Compound & Space group & System & Method & Work function [eV] \\
\hline
WPt$_{2}$Ni & I4/mmm, No. 139 & (100) slab, 5.7-Å-thick slab & r²SCAN & 5.33 \\